CuPtNi2Al2 (Amm2) was studied in PET-OMat-S (machine-learned potential), where its shear modulus (Hill average) equals 65.61 GPa, its Young's modulus (Hill average) equals 173.4 GPa, its Poisson's ratio (Hill average) equals 0.322, its longitudinal speed of sound in a polycrystal equals 5.176 km/s, its transverse speed of sound in a polycrystal equals 2.655 km/s and its elastic Debye temperature equals 378.6 K.

Within GGA-PBEsol, Ag2In2Te3Se (Pc) is found to have a volume of 31.3 Å³ per atom.

Within GGA-PBEsol, Cu2Ga4S6IBr (P1) (under 3 GPa pressure) is found to have a calculated band gap of 0.88 eV.

Mg2SSe (Pmmn) was studied in GGA-PBEsol, where its volume equals 18.8 Å³ per atom.

CoPd3 (Cmmm) was studied in PBEsol+SOC, where its calculated band gap equals 0.00 eV.

Within DD-r²SCANH, C6H4BrNO2 (P1) (under 2 GPa pressure) is found to have a calculated band gap of 5.44 eV.

Within HSE06 hybrid DFT, HfMnC (P-62m) is found to have a density of states within about 0.2 eV of the Fermi level of 0.151 states/eV per atom.

MgAgScSe3 (Cm) (on the lattice of MgAgGaSe3) was studied in r²SCAN0, where its calculated band gap equals 3.45 eV.

Within GGA-PBEsol, Mn5B2Ga (I4/mcm) is found to have a density of 7.646 g/cm³, a mean distance to the nearest neighbour of 2.144 Å, a lattice constant a of 5.571 Å, a lattice constant c of 10.25 Å and a mean distance from the Ga site to its 10 nearest neighbours of 2.445 Å.

Sn2Si3 (Imma) was studied in MACE-MPA-0 (machine-learned potential), where its energy of formation equals 0.15 eV per atom.

Within r2SCAN meta-GGA, Ca2TiBiO6 (R3) is found to have a reflectance at 589 nm of 29.63 %, a refractive index at 589 nm of 2.865, an extinction coefficient at 589 nm of 1.161, a refractive index at 193 nm of 2.012 and an extinction coefficient at 193 nm of 1.186.

Within GGA-PBEsol, Fe2WCSn (P4/mmm) (-2% biaxial strain in the (001) plane) is found to have a net moment of 0.64 μB per atom.